rutile-type CoF2, neutral Co monovacancy, 24-atom cell, Co-rich
functional: PBE
remark: doubtful: it includes the strain energy of another functional's geometry
defect formation energy: 1.46 eV

orthorhombic ordered Ge0.25Si0.75 (Amm2), neutral Si monovacancy (next to 4 Si), under +0.75% of biaxial strain in the (11-20) plane, 32-atom cell, Ge-rich
functional: PBE
remark: doubtful: it includes the strain energy of another functional's geometry
defect formation energy: 3.13 eV

trigonal Ga2AlPSb2 (P3m1), neutral Al-on-Sb antisite defect (next to 1 Al and 3 Ga), 24-atom cell, from the pure elements
functional: PBEsol
defect formation energy: 1.61 eV

CoNiSi4 (P4/mmm), neutral Co vacancy, 24-atom cell, from the pure elements
functional: MACE-MPA-0 (machine-learned potential)
defect formation energy: 3.12 eV

orthorhombic ordered Ge0.25Si0.75O2 (Pmmm), neutral Si monovacancy (site 3 of 3), 36-atom cell, from the pure elements
functional: PBEsol
defect formation energy: 14.26 eV

Ti5NbRu6 (I4/mmm), neutral Ti vacancy (site 2 of 3), 24-atom cell, from the pure elements
functional: PET-MAD-S 1.6 (machine-learned potential)
defect formation energy: 3.45 eV

cubic ThSc3As4 (Pm-3m), neutral Th monovacancy, 32-atom cell, from the pure elements
functional: r2SCAN+rVV10
defect formation energy: 4.22 eV

D022-TiGa3, neutral interstitial H, 36-atom cell, Ti-rich
functional: PET-OMat-S (machine-learned potential)
defect formation energy: 0.57 eV

orthorhombic ZnO (Immm), neutral O monovacancy, under -1% of biaxial strain in the (110) plane, 32-atom cell, O-rich
functional: PBE+D3(BJ)
remark: doubtful: it includes the strain energy of another functional's geometry
defect formation energy: 4.13 eV

Pt3S2Se4 (C2/m), neutral S vacancy, 27-atom cell, from the pure elements
functional: PET-OMAD-S (machine-learned potential)
defect formation energy: 1.87 eV

monoclinic GeSi2N4 (Pm), neutral N monovacancy (site 1 of 8), 28-atom cell, from the pure elements
functional: PET-OMat-S (machine-learned potential)
defect formation energy: 4.52 eV

trigonal ordered WS1.5Te0.5 (P3m1), neutral Te-on-W antisite defect (next to 6 S), 24-atom cell, from the pure elements
functional: LDA
remark: doubtful: it includes the strain energy of another functional's geometry
defect formation energy: 5.10 eV

hexagonal SiO2 (P6_322), neutral interstitial Li, 36-atom cell, Si-rich
functional: PBE
defect formation energy: 1.71 eV

anti-CdI2-type Ag2F, neutral Ag monovacancy, 27-atom cell, F-rich
functional: PBE
defect formation energy: -0.49 eV

trigonal In3As2Sb (P3m1), neutral In-on-Sb antisite defect, 24-atom cell, from the pure elements
functional: LDA
remark: doubtful: it includes the strain energy of another functional's geometry
defect formation energy: 0.92 eV

hexagonal ordered In0.5Al0.5O (P6_3/mmc), neutral Al monovacancy, 32-atom cell, from the pure elements
functional: MACE-MPA-0 (machine-learned potential)
defect formation energy: 8.88 eV